DFT results

Ag3Mn3VS8 (space group R-3m), +1.5% biaxial strain in the (0001) plane; DFT-PBEsol; lattice constant a: 6.863 Å; lattice constant c: 18.92 Å; density: 5.136 g/cm³; mean distance to the nearest neighbour: 2.447 Å; shortest distance from V to its first shell of neighbours: 2.388 Å; longest distance from V to its first shell of neighbours: 2.388 Å
Al₃VZr₂ (space group #166), ferromagnetic (0001) planes stacked antiferromagnetically; DFT-r2SCAN; net moment: 0.0 μB per atom
Cu₄Au₃Si (space group #123), at 3 GPa; DFT-PBEsol; density of states within about 0.2 eV of the Fermi level: 0.297 states/eV per atom
CdNaBr₃ (space group #148); DFT-HSE06; mean electron mass: 0.31 electron masses